compound  space group  system  theory  remark  result
Zn2InO4  P2/m  -  r2SCAN  -  density 5.80 g cm⁻³; energy relative to the most stable decomposition products 113 meV per atom; E_coh 3.87 eV per atom; N(E_F) 0.04 per eV per atom
Fe7Sn  Im-3m  double counting: fixed, bands: pbesol, kelvin: 600  PBEsol+DMFT at 600 K with a fixed double counting, paramagnetic  -  band gap of the paramagnetic state from DMFT 0.0 eV; largest long-time local moment (z component, paramagnetic DMFT) 2.36 Bohr magnetons; maximum instantaneous local moment along a single axis (DMFT) 2.64 Bohr magnetons
Ir9Mn3Ru4  R-3m  -  r2SCAN  -  V/N 13.9 A^3/atom
AlHf2IrLi2PtSn  Cc  -  r2SCAN  -  magnetization M 0.00 μB/atom
CaMgNb2O6  P4_2/nmc  double counting: following, bands: pbesol, kelvin: 600  PBEsol+DMFT at 600 K, paramagnetic  -  band gap of the paramagnetic state from DMFT 0.0 eV; DMFT quasiparticle mass enhancement m*/m_b 1.48; γ_DMFT per f.u. 18.7 mJ/(mol K²); largest long-time local moment (z component, paramagnetic DMFT) 0.38 Bohr magnetons; maximum instantaneous local moment along a single axis (DMFT) 1.50 Bohr magnetons
Hf2Ga2N  P1  -  r2SCAN  -  formation energy from the elements -1.00 eV per atom
CuS4SbTi  P3m1  -  r²SCAN+rVV10  the magnetic order is undecided  maximum atomic magnetic moment μ_max 0.28 Bohr magnetons; spontaneous magnetization 0.03 T; absolute DOS spin polarization at E_F 68 %; energy of the lowest non-ferromagnetic order relative to the ferromagnetic state 0.0 meV per magnetic atom
FeMgMoO4  Imma  -  r²SCAN+U  -  calculated band gap E_g 1.74 eV
Nb3O10Ru  I4/mmm  -  r2SCAN  -  calculated band gap E_g 0.27 eV
As4GeHgIn2  I-42m  -  HSEsol  -  magnetization M 0.00 μB/atom
CuNi9O10  P-1  -  r²SCAN+U+rVV10  -  density 6.87 g cm⁻³; energy relative to the most stable decomposition products 18 meV per atom
Sc2SbTe5  Pm  -  r²SCAN+rVV10  -  magnetization M 0.00 μB/atom
AlC5Cr2Ti4  P6_3/mmc  -  r2SCAN  the magnetic order is undecided  magnetization M 0.34 μB/atom
Cs2Ga6Ge3Te14  P-3m1  -  HSE06  -  calculated band gap E_g 0.99 eV
In2Ge  I-4m2  -  r2SCAN  -  V/N 25.3 A^3/atom
O14Sr6  P2_1/c  -  r2SCAN  -  formation energy from the elements -1.88 eV per atom